## Ta₂Os₃Ir₃ (Cmmm, orthorhombic)
PBE results
ΔEf: -0.42 eV per atom

## I (C2/m), no spin
r2SCAN+D3 results
ΔEf: 0.00 eV per atom